{"formula": "monoclinic Ni3 Pt1 Si4", "sg": "P2₁/m, no. 11", "case": "evaluated at temperature T = 300 K", "xc": "r2SCAN meta-GGA", "remark": "metallic, and in good metals electrons carry most of the heat; the lattice part leaves out scattering by electrons, so may be too high", "electronic thermal conductivity by Wiedemann Franz at 300 K [W/(m K)]": 44, "lattice thermal conductivity (a) [W/(m K)]": 4.9, "lattice thermal conductivity (b) [W/(m K)]": 5.7, "lattice thermal conductivity (c) [W/(m K)]": 4.8}
{"formula": "ZrSi2-type hafnium disilicide", "case": "evaluated at temperature T = 300 K", "xc": "r2SCAN meta-GGA", "remark": "metallic, and in good metals electrons carry most of the heat; the lattice part leaves out scattering by electrons, so may be too high", "electronic thermal conductivity by Wiedemann Franz at 300 K [W/(m K)]": 44, "lattice thermal conductivity [W/(m K)]": 21, "isotopically pure lattice thermal conductivity [W/(m K)]": 21, "lattice thermal conductivity in 100 nm grains [W/(m K)]": 12, "lattice thermal diffusivity [mm²/s]": 9.3, "isochoric heat capacity [MJ/(m³ K)]": 2.25, "heat capacity weighted anharmonic linewidth percent of frequency": 0.89, "experiment": "thermal conductivity 18 W/(m K) (298 K)"}
{"formula": "orthorhombic In1 Pd2", "sg": "Pnma, no. 62", "case": "evaluated at temperature T = 300 K", "xc": "r2SCAN meta-GGA", "remark": "metallic, and in good metals electrons carry most of the heat; the lattice part leaves out scattering by electrons, so may be too high", "electronic thermal conductivity by Wiedemann Franz at 300 K [W/(m K)]": 68, "lattice thermal conductivity within one 100 nm grain (a) [W/(m K)]": 1.6, "lattice thermal conductivity within one 100 nm grain (b) [W/(m K)]": 1.6, "lattice thermal conductivity within one 100 nm grain (c) [W/(m K)]": 2.0}
{"formula": "trigonal Al3 Cu2", "sg": "P-3m1, no. 164", "case": "evaluated at temperature T = 300 K", "xc": "r2SCAN meta-GGA", "remark": "metallic, and in good metals electrons carry most of the heat; the lattice part leaves out scattering by electrons, so may be too high", "electronic thermal conductivity by Wiedemann Franz at 300 K [W/(m K)]": 110, "lattice thermal conductivity [W/(m K)]": 7.2, "isotopically pure lattice thermal conductivity [W/(m K)]": 7.2, "lattice thermal conductivity in 100 nm grains [W/(m K)]": 5.1, "lattice thermal diffusivity [mm²/s]": 2.8, "isochoric heat capacity [MJ/(m³ K)]": 2.57, "heat capacity weighted anharmonic linewidth percent of frequency": 2.2}
{"formula": "Ta5Ge3", "sg": "I4/mcm", "case": "at 300 K", "xc": "r2SCAN meta-GGA", "remark": "metallic, and in good metals electrons carry most of the heat; the lattice part leaves out scattering by electrons, so may be too high", "electronic thermal conductivity by Wiedemann Franz at 300 K [W/(m K)]": 22, "lattice thermal conductivity (a) [W/(m K)]": 9.8, "lattice thermal conductivity (b) [W/(m K)]": 9.8, "lattice thermal conductivity (c) [W/(m K)]": 7.9}
{"formula": "FeB-type TiSi", "sg": "Pnma", "case": "at 300 K", "xc": "r2SCAN meta-GGA", "remark": "metallic, and in good metals electrons carry most of the heat; the lattice part leaves out scattering by electrons, so may be too high", "electronic thermal conductivity by Wiedemann Franz at 300 K [W/(m K)]": 35, "lattice thermal conductivity [W/(m K)]": 28, "isotopically pure lattice thermal conductivity [W/(m K)]": 30, "lattice thermal conductivity in 100 nm grains [W/(m K)]": 17, "lattice thermal diffusivity [mm²/s]": 12, "isochoric heat capacity [MJ/(m³ K)]": 2.36, "heat capacity weighted anharmonic linewidth percent of frequency": 0.36, "experiment": "thermal conductivity 17.2 W/(m K) (298 K)"}
{"formula": "monoclinic Ni3 Pd1 Si4", "sg": "P2₁/m, no. 11", "case": "evaluated at temperature T = 300 K", "xc": "r2SCAN meta-GGA", "remark": "metallic, and in good metals electrons carry most of the heat; the lattice part leaves out scattering by electrons, so may be too high", "electronic thermal conductivity by Wiedemann Franz at 300 K [W/(m K)]": 52, "lattice thermal conductivity [W/(m K)]": 6.2, "isotopically pure lattice thermal conductivity [W/(m K)]": 6.3, "lattice thermal conductivity in 100 nm grains [W/(m K)]": 4.0, "lattice thermal diffusivity [mm²/s]": 2.1, "isochoric heat capacity [MJ/(m³ K)]": 2.88, "heat capacity weighted anharmonic linewidth percent of frequency": 1.4}
{"formula": "tetragonal Rh1 Sn2", "sg": "I4/mcm, no. 140", "case": "evaluated at temperature T = 300 K", "xc": "r2SCAN meta-GGA", "remark": "metallic, and in good metals electrons carry most of the heat; the lattice part leaves out scattering by electrons, so may be too high", "electronic thermal conductivity by Wiedemann Franz at 300 K [W/(m K)]": 39, "lattice thermal conductivity (a) [W/(m K)]": 2.3, "lattice thermal conductivity (b) [W/(m K)]": 2.3, "lattice thermal conductivity (c) [W/(m K)]": 2.8}
{"formula": "Pt3Si", "sg": "C2/m", "case": "at 300 K", "xc": "r2SCAN meta-GGA", "remark": "metallic, and in good metals electrons carry most of the heat; the lattice part leaves out scattering by electrons, so may be too high", "electronic thermal conductivity by Wiedemann Franz at 300 K [W/(m K)]": 26, "lattice thermal conductivity (a) [W/(m K)]": 3.4, "lattice thermal conductivity (b) [W/(m K)]": 2.0, "lattice thermal conductivity (c) [W/(m K)]": 3.0}
{"formula": "gamma-MoC", "sg": "P-6m2", "case": "at 300 K", "xc": "r2SCAN meta-GGA", "remark": "metallic, and in good metals electrons carry most of the heat; the lattice part leaves out scattering by electrons, so may be too high", "electronic thermal conductivity by Wiedemann Franz at 300 K [W/(m K)]": 87, "lattice thermal conductivity (a) [W/(m K)]": 170, "lattice thermal conductivity (b) [W/(m K)]": 170, "lattice thermal conductivity (c) [W/(m K)]": 200}
{"formula": "B19 WIr", "case": "evaluated at temperature T = 300 K", "xc": "r2SCAN meta-GGA", "remark": "metallic, and in good metals electrons carry most of the heat; the lattice part leaves out scattering by electrons, so may be too high", "electronic thermal conductivity by Wiedemann Franz at 300 K [W/(m K)]": 62, "lattice thermal conductivity [W/(m K)]": 41, "isotopically pure lattice thermal conductivity [W/(m K)]": 45, "lattice thermal conductivity in 100 nm grains [W/(m K)]": 24, "lattice thermal diffusivity [mm²/s]": 15, "isochoric heat capacity [MJ/(m³ K)]": 2.67, "heat capacity weighted anharmonic linewidth percent of frequency": 0.19}
{"formula": "cubic B6 Co20 Mn3", "sg": "Fm-3m, no. 225", "case": "evaluated at temperature T = 300 K", "xc": "r2SCAN meta-GGA", "remark": "metallic, and in good metals electrons carry most of the heat; the lattice part leaves out scattering by electrons, so may be too high", "electronic thermal conductivity by Wiedemann Franz at 300 K (PBEsol) [W/(m K)]": 5.2, "lattice thermal conductivity [W/(m K)]": 8.1, "isotopically pure lattice thermal conductivity [W/(m K)]": 8.1, "lattice thermal conductivity in 100 nm grains [W/(m K)]": 5.4, "lattice thermal diffusivity [mm²/s]": 2.2, "isochoric heat capacity [MJ/(m³ K)]": 3.60, "heat capacity weighted anharmonic linewidth percent of frequency": 0.96}
{"formula": "D022 TaPd₃", "sg": "I4/mmm, no. 139", "case": "evaluated at temperature T = 300 K", "xc": "r2SCAN meta-GGA", "remark": "metallic, and in good metals electrons carry most of the heat; the lattice part leaves out scattering by electrons, so may be too high", "electronic thermal conductivity by Wiedemann Franz at 300 K [W/(m K)]": 74, "lattice thermal conductivity [W/(m K)]": 11, "isotopically pure lattice thermal conductivity [W/(m K)]": 11, "lattice thermal conductivity in 100 nm grains [W/(m K)]": 8.3, "lattice thermal diffusivity [mm²/s]": 4.1, "isochoric heat capacity [MJ/(m³ K)]": 2.61, "heat capacity weighted anharmonic linewidth percent of frequency": 0.78}
{"formula": "cubic elemental chromium", "sg": "Pm-3n, no. 223", "case": "evaluated at temperature T = 300 K", "xc": "r2SCAN meta-GGA", "remark": "metallic, and in good metals electrons carry most of the heat; the lattice part leaves out scattering by electrons, so may be too high", "electronic thermal conductivity by Wiedemann Franz at 300 K [W/(m K)]": 34, "lattice thermal conductivity [W/(m K)]": 100, "isotopically pure lattice thermal conductivity [W/(m K)]": 120, "lattice thermal conductivity in 100 nm grains [W/(m K)]": 51, "lattice thermal diffusivity [mm²/s]": 32, "isochoric heat capacity [MJ/(m³ K)]": 3.20, "heat capacity weighted anharmonic linewidth percent of frequency": 0.091, "experiment": "Cr (Im-3m): thermal conductivity 93.7 W/(m K) (300 K)"}
{"formula": "monoclinic Pd7 Se2", "sg": "P2₁/c, no. 14", "case": "evaluated at temperature T = 300 K", "xc": "r2SCAN meta-GGA", "remark": "metallic, and in good metals electrons carry most of the heat; the lattice part leaves out scattering by electrons, so may be too high", "electronic thermal conductivity by Wiedemann Franz at 300 K (PBEsol) [W/(m K)]": 8.8, "lattice thermal conductivity within one 100 nm grain (a) [W/(m K)]": 0.75, "lattice thermal conductivity within one 100 nm grain (b) [W/(m K)]": 0.88, "lattice thermal conductivity within one 100 nm grain (c) [W/(m K)]": 0.65}
{"formula": "hexagonal Ge3 Mn5", "sg": "P6₃/mcm, no. 193", "case": "evaluated at temperature T = 300 K", "xc": "r2SCAN meta-GGA", "remark": "metallic, and in good metals electrons carry most of the heat; the lattice part leaves out scattering by electrons, so may be too high", "electronic thermal conductivity by Wiedemann Franz at 300 K (PBEsol) [W/(m K)]": 7.7, "lattice thermal conductivity (a) [W/(m K)]": 4.5, "lattice thermal conductivity (b) [W/(m K)]": 4.5, "lattice thermal conductivity (c) [W/(m K)]": 7.1}
{"formula": "orthorhombic Al3 Ni5", "sg": "Cmmm, no. 65", "case": "evaluated at temperature T = 300 K", "xc": "r2SCAN meta-GGA", "remark": "metallic, and in good metals electrons carry most of the heat; the lattice part leaves out scattering by electrons, so may be too high", "electronic thermal conductivity by Wiedemann Franz at 300 K [W/(m K)]": 59, "lattice thermal conductivity [W/(m K)]": 12, "isotopically pure lattice thermal conductivity [W/(m K)]": 13, "lattice thermal conductivity in 100 nm grains [W/(m K)]": 8.9, "lattice thermal diffusivity [mm²/s]": 3.8, "isochoric heat capacity [MJ/(m³ K)]": 3.24, "heat capacity weighted anharmonic linewidth percent of frequency": 1.2}
{"formula": "orthorhombic Ge4 Y5", "sg": "Cmce, no. 64", "case": "evaluated at temperature T = 300 K", "xc": "r2SCAN meta-GGA", "remark": "metallic, and in good metals electrons carry most of the heat; the lattice part leaves out scattering by electrons, so may be too high", "electronic thermal conductivity by Wiedemann Franz at 300 K [W/(m K)]": 6.7, "lattice thermal conductivity [W/(m K)]": 2.3, "isotopically pure lattice thermal conductivity [W/(m K)]": 2.3, "lattice thermal conductivity in 100 nm grains [W/(m K)]": 1.8, "lattice thermal diffusivity [mm²/s]": 1.4, "isochoric heat capacity [MJ/(m³ K)]": 1.64, "heat capacity weighted anharmonic linewidth percent of frequency": 1.3}
{"formula": "orthorhombic Ge5 Y3", "sg": "Fdd2, no. 43", "case": "evaluated at temperature T = 300 K", "xc": "r2SCAN meta-GGA", "remark": "metallic, and in good metals electrons carry most of the heat; the lattice part leaves out scattering by electrons, so may be too high", "electronic thermal conductivity by Wiedemann Franz at 300 K [W/(m K)]": 6.0, "lattice thermal conductivity (a) [W/(m K)]": 1.6, "lattice thermal conductivity (b) [W/(m K)]": 1.2, "lattice thermal conductivity (c) [W/(m K)]": 1.2}
{"formula": "B1 zirconium(III) nitride", "case": "evaluated at temperature T = 300 K", "xc": "r2SCAN meta-GGA", "remark": "metallic, and in good metals electrons carry most of the heat; the lattice part leaves out scattering by electrons, so may be too high", "electronic thermal conductivity by Wiedemann Franz at 300 K [W/(m K)]": 51, "lattice thermal conductivity [W/(m K)]": 100, "isotopically pure lattice thermal conductivity [W/(m K)]": 200, "lattice thermal conductivity in 100 nm grains [W/(m K)]": 34, "lattice thermal diffusivity [mm²/s]": 37, "isochoric heat capacity [MJ/(m³ K)]": 2.74, "heat capacity weighted anharmonic linewidth percent of frequency": 0.13, "experiment": "thermal conductivity 20.9 W/(m K) (rock salt)"}
{"formula": "monoclinic ordered NiGe₀.₅Si₀.₅", "sg": "P2₁/m, no. 11", "case": "evaluated at temperature T = 300 K", "xc": "r2SCAN meta-GGA", "remark": "metallic, and in good metals electrons carry most of the heat; the lattice part leaves out scattering by electrons, so may be too high", "electronic thermal conductivity by Wiedemann Franz at 300 K [W/(m K)]": 70, "lattice thermal conductivity [W/(m K)]": 7.4, "isotopically pure lattice thermal conductivity [W/(m K)]": 7.6, "lattice thermal conductivity in 100 nm grains [W/(m K)]": 5.1, "lattice thermal diffusivity [mm²/s]": 2.5, "isochoric heat capacity [MJ/(m³ K)]": 2.96, "heat capacity weighted anharmonic linewidth percent of frequency": 1.2}
{"formula": "gamma''-NbNi₃", "sg": "I4/mmm, no. 139", "case": "evaluated at temperature T = 300 K", "xc": "r2SCAN meta-GGA", "remark": "metallic, and in good metals electrons carry most of the heat; the lattice part leaves out scattering by electrons, so may be too high", "electronic thermal conductivity by Wiedemann Franz at 300 K [W/(m K)]": 66, "lattice thermal conductivity [W/(m K)]": 22, "isotopically pure lattice thermal conductivity [W/(m K)]": 25, "lattice thermal conductivity in 100 nm grains [W/(m K)]": 16, "lattice thermal diffusivity [mm²/s]": 6.8, "isochoric heat capacity [MJ/(m³ K)]": 3.19, "heat capacity weighted anharmonic linewidth percent of frequency": 0.50}
{"formula": "D019 Fe₃Ge", "case": "evaluated at temperature T = 300 K", "xc": "r2SCAN meta-GGA", "remark": "metallic, and in good metals electrons carry most of the heat; the lattice part leaves out scattering by electrons, so may be too high", "electronic thermal conductivity by Wiedemann Franz at 300 K (PBEsol) [W/(m K)]": 39, "lattice thermal conductivity (a) [W/(m K)]": 3.7, "lattice thermal conductivity (b) [W/(m K)]": 3.7, "lattice thermal conductivity (c) [W/(m K)]": 6.3}
{"formula": "orthorhombic nickel digermanide", "sg": "Cmce, no. 64", "case": "evaluated at temperature T = 300 K", "xc": "r2SCAN meta-GGA", "remark": "metallic, and in good metals electrons carry most of the heat; the lattice part leaves out scattering by electrons, so may be too high", "electronic thermal conductivity by Wiedemann Franz at 300 K [W/(m K)]": 43, "lattice thermal conductivity [W/(m K)]": 3.4, "isotopically pure lattice thermal conductivity [W/(m K)]": 3.5, "lattice thermal conductivity in 100 nm grains [W/(m K)]": 2.6, "lattice thermal diffusivity [mm²/s]": 1.3, "isochoric heat capacity [MJ/(m³ K)]": 2.65, "heat capacity weighted anharmonic linewidth percent of frequency": 2.5}